An O atom (bonded to 2 In, 1 Ga and 1 Zn; 2.87 Å from the defect) at interstitial H (charge -1; as a hydroxyl; nearest metals Zn at 2.4 Å, Zn at 2.5 Å, In at 2.6 Å, Zn at 3.0 Å and Ga at 3.4 Å) in amorphous InGaZnO4 was studied in r2SCAN (remark: not checked against measurements; a learned potential made the glass; metals trap two of the electrons, and in HSE06 such forms are almost never as stable as charge +1; without the cell's charged background, about 0.2 eV higher per unit of positive charge; with the core hole its sign may differ), where its O 1s BE shift (initial state only) vs. mean O BE of the defect-free film equals -0.02 eV and its initial-state O 1s core-level binding energy shift relative to the same atom in the defect-free structure equals -0.04 eV.